Calculated properties

With DFT-PBEsol, we obtain for trigonal Be3AlTi4N7 (#156) a magnetic moment of 0.00 μB/atom. With r²SCAN+rVV10, we obtain for tetragonal MnAlSi (#129) a magnetic moment of 0.00 μB/atom.